At the a learned potential, which relaxed it where DFT didn't level, GaSc2S2 (P4/nmm) shows a MLIP equilibrium volume V_0 of 18.38 Å3/atom, a formation energy ΔE_f predicted by a machine-learned interatomic potential (MLIP) for its own relaxed structure of -1.619 eV atom⁻¹ and an energy above hull (E_hull) from relaxation with only a machine learning interatomic potential of 123 meV per atom.
At the DFT-r2SCAN level, Ce2N2Te (I4/mmm) shows a mass density of 7.08 g/cm^3, a decomposition energy ΔE_d (compound minus competing phases) of -149 meV per atom and a cohesive energy per atom of 5.75 eV atom⁻¹.
According to r²SCAN with the coupling to phonons, Tc3ReZr2 (Cmcm) has an electronic specific heat coefficient γ calculated with r2SCAN of 24.42 mJ/(mol K²).
At the PBEsol with the coupling to phonons level, D022 titanium trialuminide shows a Sommerfeld constant γ of 4.60 mJ/(mol K²).